DFT results

Formula  Case  Theory  Mean distance from S to 4 Si neighbours (for the defect's S) [Å]
4H-silicon carbide  sulfur on the carbon site, 4H polytype, charge +2, C3v symmetry  PBEsol at r²SCAN's lattice  2.183